the gas-phase dissociative ionization e⁻ + SiMe3Cl → SiMe3⁺ + Cl + 2 e⁻ was studied in CCSD(T)//ωB97X-D3(BJ) (remark: not checked against measurements), where its thermodynamic energy threshold E_thr at 0 K equals 11.29 eV.

Within CCSD(T)//ωB97X-D3(BJ), the gas-phase dissociation BF3(NHMe2) → BF3 + HNMe2 (remark: not checked against measurements) is found to have a BDE(0 K) of 1.22 eV.

Within r2SCAN with semicore states, an O atom (bonded to 1 In and 2 Ga at 1.82 to 2.27 Å) in amorphous ternary oxide containing indium and gallium in a mole ratio of 1 to 1 (pristine structure from quench run 4) (remark: such values missed their lab check; a learned potential made the glass) is found to have a ¹⁷O QCC (C_Q) of 5.29 MHz.

Within harmonic transition-state theory on RPBE//rev-vdW-DF2, the reaction Al(CH3CH(CH2)CH3)(Me-amd)* → Al(CH3CH(CH2)CH3)* + Me-amd* on Al-terminated θ-CuAl2(001) (Me-amd: N,N'-dimethylacetamidinate) (remark: the saddle has no imaginary mode on a rigid slab; DFT didn't follow the whole path) is found to have a log10 of the rate constant of the forward reaction in s⁻¹ at 200 °C of 5.1, a log10 of the rate constant of the forward reaction in s⁻¹ at 300 °C of 6.5, a log10 of the rate constant of the forward reaction in s⁻¹ at 400 °C of 7.4 and a log10 of the reverse rate constant in s⁻¹ at 300 °C, per site at unit coverages of 1.0.

Within r2SCAN+rVV10, the rutile modification of TiO2 ((101) film strained 50% of the way to the lattice of WO2, space group P1, the ideal rutile cell's axes) (remark: not checked against measurements; its symmetry isn't settled; undoped rutile TiO2 comes out much too soft) is found to have an average polar shift of Ti in the a direction of 0.001 angstrom, a site-averaged Ti polar displacement δ_b of 0.000 angstrom, an average Ti polar off-centering along c of 0.001 angstrom and a point-charge polarization with formal ionic charges of 0.2 μC/cm².

Within DD-RSH-CAM, an interstitial W atom (W_i) in ordered Hf0.5Zr0.5O2 in #65 is found to have a W–O nearest-neighbour bond length for charge +6 of 1.86 angstrom, a W–O nearest-neighbour bond length for charge +5 of 1.88 angstrom, a W–O nearest-neighbour bond length for charge +4 of 2.00 angstrom, a W–O nearest-neighbour bond length for charge +3 of 2.02 angstrom, a W–O nearest-neighbour bond length for charge +2 of 2.06 angstrom and a W–O nearest-neighbour bond length for charge +1 of 2.13 angstrom.

the aqueous hydrolysis of the silicon model compound Si(OH)3-SiH2OH at the Si-Si bond (associative mechanism, in pure water, 3 extra water molecules treated explicitly) was studied in ωB97M-V/SMD//B3LYP-D4 (remark: this method missed its lab check), where its electronic complexation energy (reactant complex minus separated reactants) equals -51.4 kJ/mol, its electronic energy of the first saddle point (Si–O bond making with 2 H transfers) relative to the separated-reactant asymptote equals 26.7 kJ/mol, its electronic energy of intermediate 1 (adduct) referenced to the infinitely separated reactants equals 18.1 kJ/mol, its electronic energy of the second transition state (hydrogen transfer) with respect to the isolated reactants equals 28.2 kJ/mol, its E_elec rel. to isolated reactants (2nd intermediate, adduct) equals -10.8 kJ/mol and its electronic energy of the third transition state relative to the separated reactants (Si-Si breaks and H transfer) equals 45.9 kJ/mol.

Within LAK on r2SCAN geometries, an In atom (neighbours O at 2.09, 2.13, 2.18, 2.18 and 2.18 Å; H at 1.87 Å; nearest metal In at 3.13 Å; 1.87 Å from the defect) at an O vacancy holding one H (charge -1; as H on metal; the missing O was bonded to 3 In; nearest metals In at 1.9 Å, In at 2.0 Å, In at 2.4 Å, In at 2.7 Å and Zn at 4.0 Å) in amorphous ternary oxide containing indium and zinc in a mole ratio of 5 to 1 (remark: such values missed their lab check, which had only other elements; a learned potential made the glass; the structure isn't a minimum in HSE06; it may ionize in a larger cell; metals trap two of the electrons, and in HSE06 such forms are almost never as stable as charge +1) is found to have a ¹¹⁵In quadrupolar coupling constant C_Q of 152 MHz and a quadrupole asymmetry parameter η of 0.77.

Al2Ti in #65 (no deviation from stoichiometry, axial ratio b/a greater than 1) was studied in RPBE + transition-state theory with r2SCAN vibrations (remark: the same calculation in r2SCAN missed its lab check on diffusion in compounds; a lower path may exist), where its local Arrhenius slope at 300 °C, as an activation energy, of the net-transport (not tracer) diffusivity of Al in the b direction equals 3.08 eV, its log₁₀(D_b / cm² s⁻¹) for net Al transport at 100 °C (non-tracer) equals -42.1, its log₁₀(D_b / cm² s⁻¹) for net Al transport at 300 °C (non-tracer) equals -27.6 and its log₁₀(D_b / cm² s⁻¹) for net Al transport at 400 °C (non-tracer) equals -23.6.

Within ωB97M-V without VV10//ωB97X-D3(BJ), gaseous Hf(SiMe3)Cl3 (name: trichloro(trimethylsilyl)hafnium) is found to have a dipole moment of 0.81 D.

the gas-phase dissociative ionization e⁻ + OsO3F → OsO2F + O⁺ + 2 e⁻ was studied in B2GP-PLYP-D3(BJ)//ωB97X-D3(BJ) (remark: not checked against measurements), where its thermodynamic energy threshold E_thr at 0 K equals 17.47 eV.

Within r2SCAN+rVV10 + SOC, Mo–S divacancy in freestanding monolayer 2H-MoS2 (remark: such values missed their lab check) is found to have a (+1/0) charge transition level above the VBM of -0.10 eV, a donor ionization energy (+1/0) of 1.83 eV, an absolute (+1/0) transition level (vacuum level = 0) of -6.22 eV, an acceptor ionization energy (0/−1) of 0.98 eV, a (0/−1) charge transition level below the CBM of 0.75 eV and an absolute (0/-1) transition level (vacuum level = 0) of -5.14 eV.

Within HSE06//r2SCAN+rVV10, initially clean w-ZnO(10-10) with 1.5 × 10¹⁴ adsorbed H atoms/cm² (1.34 nm² slab cell) is found to have a ΔE_vac vs. the unmodified surface (referenced to the potential deep in the slab) of 0.15 eV.

Within binary-encounter-Bethe (BEB) theory on Hartree-Fock orbitals with an ωB97M-V threshold, gaseous BaF (name: barium monofluoride) (remark: not checked against measurements; too low, as an outer core shell is left out) is found to have a total electron ionization (EI) cross-section maximum of 7.04 Å² and a peak position of the electron-impact ionization cross section of 30 eV.

An O atom (bonded to 1 In, 1 Ga and 2 Zn; 3.01 Å from the defect) at an O vacancy holding one H (charge +1; as H on metal; the missing O was bonded to 1 In, 1 Ga and 1 Zn; nearest metals In at 1.9 Å, Ga at 2.3 Å, Zn at 2.4 Å, In at 2.8 Å and In at 3.4 Å) in amorphous InGaZnO4 (a-InGaZnO4) was studied in LAK on r2SCAN geometries (remark: such values missed their lab check; a learned potential made the glass), where its ¹⁷O QCC (C_Q) equals -1.34 MHz.

an added Sb atom in a-SiN:H (H content 20 at.%) (Fermi level at the middle of the band gap) was studied in DD-PBE0 on r2SCAN geometries (remark: not checked against measurements; the glass is a bond-switching model; no lower charge was tried), where its thermodynamically stable charge state equals 0.00 e.

Within RPBE//rev-vdW-DF2, Al(CH3)I2 adsorbed on Al-terminated γ-TiAl(110) (remark: the same calculation in rev-vdW-DF2 missed its lab check; some starts fell apart, so it may be short-lived) is found to have an adsorption energy ΔE_ads (exothermic negative) of -1.00 eV and an energy of formation from Al(s), CH4(g), HI(g) and H2(g) of -2.24 eV.

O2* on Al/Ir-terminated IrAl(110) was studied in RPBE//rev-vdW-DF2 (remark: the same calculation in rev-vdW-DF2 missed its lab check; some starts fell apart, so it may be short-lived), where its adsorption energy ΔE_ads (exothermic negative) equals -0.52 eV and its formation energy relative to H2O(g) and H2(g) equals 4.21 eV.

The reaction Si-CH3 + HCl → Si-Cl + CH4 of one molecule with one Si-CH3 bond in organosilicate glass (SiCOH) with CH3/Si = 1 (Si22C22O33H66 model) (for a single bond of 1.84 Å chosen as representative, the attacked Si having 3 O and 1 C nearest neighbours and the leaving C having 3 H and 1 Si at 111°, 111° and 111° to the bond, molecule adjacent prior to reaction) was studied in r2SCAN+rVV10 (remark: the glass is a bond-switching model), where its q_Bader(attacked Si) equals 3.15 e, its Bader charge of the leaving carbon equals -0.73 e, its atoms-in-molecules (AIM) net charge of the molecule's chlorine equals -0.42 e and its AIM charge on the hydrogen atom being transferred equals 0.39 e.

Within RPBE on r2SCAN geometries, an In-for-Ti substitution (In_Ti) in titanium disilicide (TiSi2) in #70 (remark: not checked against measurements) is found to have a dissolution energy of In with elemental bulk In and Ti as reference states of 4.25 eV.

D8m pentamolybdenum trisilicide was studied in PBEsol (remark: not checked against measurements), where its ρλ along the a axis at constant λ equals 15.0 ×10⁻¹⁶ Ω m², its resistivity–mean free path product for transport along c, constant-λ approximation equals 16.6 ×10⁻¹⁶ Ω m² and its (ρ₀λ)_avg, average over transport directions, constant mean free path equals 15.5 ×10⁻¹⁶ Ω m².

The reaction N2(g) → N2* (addition to dangling bonds; one N atom bonds to each site) at two neighbouring top atoms (bare C and bare C) on otherwise hydrogen-covered 4H-SiC(000-1) (in-plane supercell area 0.98 nm²) was studied in ωB97M-V//r2SCAN+rVV10 (remark: r2SCAN+rVV10 missed its lab check on barriers; a spin crossing wasn't calculated; its electronic state is in doubt), where its E_a from the adsorbed state equals 0.86 eV, its transition-state energy relative to the separated reactants equals 0.73 eV, its activation energy of the reverse reaction starting from an intermediate equals 0.74 eV and its overall barrier height, largest energy difference between any state and a later, higher one equals 0.86 eV.

The Lomer dislocation in germanium (Ge) in #227 (Burgers vector 1/2⟨110⟩, line along ⟨110⟩, glide plane (001), core structure: 5/7 ring, dipole array with cores 20 Å apart) was studied in r2SCAN (remark: not checked against measurements; the cell has little or no gap, so it may not be converged; the crystal between the cell's cores is strongly sheared), where its shortest Ge-Ge bond length at the dislocation core equals 2.37 angstrom and its longest Ge–Ge bond length in the core equals 2.69 angstrom.

A defect pair of substitutional B and an interstitial Mn atom (B_Si–Mn_i) in diamond cubic silicon in #227 (most stable geometry for each charge state) was studied in r2SCAN, where its lowest principal value of the elastic dipole tensor for q = +1, E_F = E_VBM (positive = expansive) equals -7.0 eV, its middle eigenvalue of the elastic dipole tensor, charge state +1, E_F at the valence band maximum (positive for lattice expansion) equals -4.0 eV and its largest principal elastic dipole component, q = +1, Fermi level referenced to and set at the VBM (positive sign for lattice dilation) equals -4.0 eV.